Calculated properties

[r²SCAN] tetragonal LaMgSb2 (P4/nmm, no. 129), La_{i}^{0}, 64 atoms per supercell, pure elements as reference (remark: doubtful): formation enthalpy = 1.94 eV
[HSE] orthorhombic Zn2BeTe3(1 0 0) surface (Imm2, no. 44), 4.2 Å thick film: electron affinity = 2.65 eV
[GGA-PBEsol] Cu2GeSeTe2 (Cmc21), neutral Te vacancy, 36-atom cell (remark: doubtful: it relaxed to a cell whose proportions differ from the given one's by over 8%): density of states within about 0.4 eV of the Fermi energy = 0.278 states/eV per atom
[HSE] rhombohedral FeNi3(11-20) surface (R-3m, no. 166), 6.2 Å thick film (remark: doubtful: the run may have ended in a false, metastable or unconverged electronic or spin state): work function φ = 4.03 eV
[SevenNet-l3i5 (machine-learned potential)] CaMnF6 (C2/m), (010) surface, 14.3 Å film: specific surface energy = 0.57 J/m²
[SevenNet-0 (machine-learned potential)] monoclinic In2Pt2Sr (P21/m, no. 11): formation energy per atom = -0.70 eV/atom
[r²SCAN] H6Cu3ZnO6Cl2 (P-3m1), neutral O vacancy, 36-atom cell, from the pure elements: formation enthalpy = 3.38 eV
[GGA-PBEsol] monoclinic BiPd6Mg4Sb (C2/m, no. 12): density of states within about 0.4 eV of the Fermi energy = 0.340 states/eV per atom, mixing energy relative to Mg2Pd3Sb and Mg2Pd3Bi in the P-3m1 structure = -1.513 meV/atom
[HSE] cubic AlCoRu (F-43m, no. 216): density of states within about 0.4 eV of the Fermi energy = 0.527 states/eV per atom, spin polarisation of the electronic states near the Fermi level = -37.84 %, maximum spin magnetic moment on a single atom = 2.154 μB
[HSE] InPt5, (010)-oriented film, ~8 Å slab cut parallel to {110} of the cubic parent structure, with Rh occupying the outermost Pt sites: density of states within about 0.2 eV of the Fermi energy = 0.400 states/eV per atom, spin polarisation of the electronic states near the Fermi level = -15.82 %, maximum spin magnetic moment on a single atom = 1.216 μB
[WC] monoclinic WCaBa2O6(0 1 0) surface (C2/m, no. 12), 5.9 Å thick film (remark: doubtful: it includes the strain energy of another functional's geometry): specific surface energy = 1.01 J/m²
[HSEsol] Ir8Fe3, (100)-oriented film, ~8 Å slab cut parallel to {510} of the cubic parent structure, with Rh occupying the outermost Ir sites: density of states within about 0.2 eV of the Fermi energy = 0.516 states/eV per atom, spin polarisation of the electronic states near the Fermi level = 0.37 %, maximum spin magnetic moment on a single atom = 3.618 μB
[HSE06+D3(BJ)] hexagonal SnSSe (P63mc, no. 186), In_{Sn}, site fraction 1/8: calculated HOMO-LUMO gap = 0.000 eV
[PBEsol+D3(BJ)] BaAlGeF (P4/nmm), neutral Cu interstitial, 32-atom cell, from the pure elements (remark: doubtful: it includes the strain energy of another functional's geometry): formation enthalpy = 1.33 eV
[DFT-LDA] GeSi11 (R3), In substituting for Ge, 1 in 4 (remark: doubtful: it includes the strain energy of another functional's geometry): substitutional energy = 1.12 eV
[GGA-PBEsol] monoclinic K2H6CoP2O8 (C2/m, no. 12), N_{O} (2-fold site), site fraction 1/16: substitutional energy = 2.86 eV
[PET-MAD-S 1.6 (machine-learned potential)] Ti3Ir2CuGaAl2 (Amm2), (010) surface, 6.2 Å film: specific surface energy = 2.46 J/m²
[GGA-PBEsol] gamma-Nb4N3, Pb_{Nb} (5-fold site), x_Pb = 25%: density of states within about 0.4 eV of the Fermi energy = 0.363 states/eV per atom
[r2SCAN+D3(BJ)] monoclinic SnTi2TaS8 (C2/m, no. 12), V_{S}^{0} (site 3 of 4), 24-atom simulation cell: density of states within about 0.4 eV of the Fermi energy = 0.368 states/eV per atom
[OFR2] tetragonal AlCo2Ta2 (P4/mbm, no. 127) (remark: doubtful: it includes the strain energy of another functional's geometry): formation energy per atom = -0.30 eV/atom
[HSE] trigonal CdGeTeO6(11-20) surface (P312, no. 149), 7.6 Å thick film: calculated E_g = 2.60 eV
[r2SCAN+D3(BJ)] rhombohedral BiRbF6 (R-3, no. 148), O_{i}^{0}, 24 atoms per supercell, pure elements as reference: formation enthalpy = 2.35 eV
[optB88-vdW] orthorhombic Zn2CdTe3 (C2221, no. 20), V_{Te}^{0} (next to 2 Cd and 2 Zn), 24 atoms per supercell, pure elements as reference (remark: doubtful: it includes the strain energy of another functional's geometry): formation enthalpy = 2.19 eV
[GGA-PBEsol] monoclinic SnZrGe2Si4O16 (Cm, no. 8): harmonic average of the effective mass of holes over crystal directions = 1.505 mₑ, mixing energy relative to SnGeSi2O8 and ZrGeSi2O8 in the Pm structure = 3.839 meV/atom